Computed values

[MACE-MPA-0 (machine-learned potential)] CoAuGeSi(100) (space group Pmn21), film thickness 3.6 Å: surface energy per unit area = 0.80 J m⁻²
[r2SCAN] TiPdSi2 (space group Pmn21): density of states within about 0.4 eV of the Fermi energy = 0.407 states/eV per atom
[PBE] ScPO4 (space group I-4): lattice constant a = 5.722 angstrom, unit-cell edge length c = 8.094 angstrom, mass density = 1.754 g/cm3, avg. NN distance rNN = 1.614 angstrom, minimum interatomic distance = 1.544 angstrom; vs measured: ScPO4 (tetragonal, I41/amd): density 3.7 g/cm³
[PBEsol] PtPd5Si3 (space group Cm), neutral vacant Pd site (site 3 of 3), supercell size: 27 atoms: average displacement of first-nearest-neighbor atoms away from the defect site = 0.000 angstrom, largest displacement of a host atom = 0.181 angstrom
[PBE+D3(BJ)] Li2Mo6P3Cl3 (space group Pm): volume = 18.1 Å3/atom
[r2SCAN] Li2SnF6 (space group P-31m): volume = 10.6 Å3/atom
[GLLB-SC] As2Se3 (space group C2/m): electron band mass = 0.22 m0; vs measured: As2Se3 (phase not stated): electron mass 0.36 m_e
[RPBE] ZrSnTe (space group P4/nmm): density of states within about 0.4 eV of the Fermi energy = 0.273 states/eV per atom
[PBEsol] ordered Sn0.5Ge0.5(0001) (space group R-3m), 14.1 Å film with H-terminated surfaces: nucleus-to-nucleus film thickness excluding hydrogen atoms = 11.18 angstrom, shortest distance between non-H atoms = 2.455 angstrom
[PBEsol+D3] BiSbSTe2 (space group R3m), free-standing 2D crystal, 1L: calculated Eg^dir = 1.180 eV
[PBEsol] GaSn7Ge8 (space group P-4m2), dopants far apart: minimum distance between the two gallium atoms = 6.055 angstrom
[WC] Zn3CdS4 (space group P-43m) (remark: doubtful: it includes the strain energy of another functional's geometry): heat of formation = -0.71 eV per atom
[MACE-MPA-0 (machine-learned potential)] SrPtGe3 (space group I4mm), neutral vacant Sr site, pure-element reservoirs, 25-atom supercell: ΔEf = 2.86 eV
[r2SCAN] Ta3WN4 (space group P-6m2), neutral vacant Ta site (site 1 of 2), supercell size: 32 atoms: density of states within about 0.4 eV of the Fermi energy = 0.207 states/eV per atom
[PBEsol] CoCu(100) (space group C2/m), film thickness 4.0 Å: work function φ = 4.90 eV
[HSE06] ZnCr2O4 (space group I41/amd), neutral vacant Cr site, supercell size: 28 atoms: calculated gap between the highest occupied and lowest unoccupied levels = 1.597 eV, total spin moment per cell = 2 μB, maximum site-projected spin moment = 2.895 μB
[PBE] ordered Hf0.5Ti0.5O2(100) (space group C2/m), film thickness 15.1 Å: VBM depth below vacuum = 5.94 eV
[r2SCAN] Zr2SO3 (space group Pmn21) (remark: doubtful: the cell and its end members may not have kept one structure): alloy formation enthalpy from the Pnma parent compounds ZrO2 and ZrS2 = 144.1 meV atom⁻¹
[PBE] TaVN2 (space group P-6m2), (11-20) surface, 7.2 Å film: avg. NN distance rNN = 2.038 angstrom, extent of the slab's atomic coordinates along the surface normal = 5.719 angstrom, minimum interatomic distance = 1.922 angstrom
[BLYP] Ga2S2Te (space group I41md), neutral vacant Ga site, pure-element reservoirs, 30-atom supercell (remark: doubtful: it includes the strain energy of another functional's geometry): ΔEf = 2.70 eV
[PBE+D3(BJ)] NiBr2 (space group R-3m): lattice constant a = 3.639 angstrom, unit-cell edge length c = 18.14 angstrom; vs measured: a = 3.708 Å (CdCl2 type)
[PBE] hcp Ag (space group P63/mmc), (10-10) surface, 12.3 Å film: work function φ = 4.40 eV; vs measured: Ag (phase not stated): work function 4.6 eV (polycrystal, Richardson value with fitted prefactor, thermionic emission)
[r2SCAN] Hf2Au(001) (space group I4/mmm), film thickness 11.6 Å: work function φ = 4.14 eV
[r2SCAN] rock-salt MgO(001), film thickness 4.2 Å: calculated Eg^dir = 3.939 eV; vs measured: bulk MgO (rocksalt, Fm-3m): band gap 7.77 eV (300 K)
[PBEsol] Ge (space group P43212), P substituting for Ge (site 1 of 2), 1 in 24 (remark: doubtful): ΔE_sub = 0.18 eV
[PBEsol] tetragonal Pt2Si(100), film thickness 5.9 Å: avg. NN distance rNN = 2.417 angstrom, extent of the slab's atomic coordinates along the surface normal = 3.935 angstrom, minimum interatomic distance = 2.406 angstrom
[PBEsol] TiTaNbC3 (space group I4mm): volume = 10.7 Å3/atom
[HSE06@PBE] monoclinic ZrO2(010), film thickness 5.2 Å: electron affinity (EA) = 1.39 eV; vs measured: ZrO2 (phase not stated): electron affinity 2.5 eV
[SevenNet-l3i5+D3(BJ) (machine-learned potential)] B1 KF: heat of formation = -2.87 eV per atom; vs measured: formation enthalpy -567.3 kJ/mol, or -2.94 eV/atom (298 K)
[PBEsol] ordered Ta0.5Nb0.5C(11-20) (space group R-3m), film thickness 6.3 Å (remark: doubtful: it includes the strain energy of another functional's geometry): surface energy per unit area = 3.57 J m⁻²
[optB88-vdW] NbWS2Se2 (space group Cm): heat of formation = -0.92 eV per atom
[PBE] WN(10-10) (space group P63/mmc), film thickness 9.8 Å (remark: doubtful: it includes the strain energy of another functional's geometry): surface energy per unit area = 2.00 J m⁻²